Calculated properties

Compound & Symmetry & Functional & Elastic constant (C11) [GPa] & Elastic constant (C12) [GPa] & Elastic constant (C13) [GPa] & Elastic constant (C22) [GPa] & Elastic constant (C23) [GPa] & Elastic constant (C33) [GPa] \\
\hline
W3MnB4 & Pmm2 & DFT (r2SCAN) & 584 & 184 & 200 & 532 & 210 & 558 \\